Simulation summary

amorphous InGaZnO4 (cooled at 3 K/ps), O atom (bonded to 1 Ga and 2 Zn at 1.81 to 1.89 Å), defect-free, quenched sample 4 | r2SCAN with semicore states (remark: such values missed their lab check; a learned potential made the glass) | quadrupole coupling C_Q of ¹⁷O: 4.55 MHz